Computed values

Task: estimate the r2SCAN+rVV10 result for non-crystalline Al₂₉.₄Sc₅.₉Hf₃.₉O₆₀.₈ (remark: a learned potential made the glass).
Answer: density (d) 4.094 g cm⁻³, Young's modulus 148 GPa, mean cation coordination number 4.93, mean bond distance 1.903 Å and per-atom formation energy -3.36 eV per atom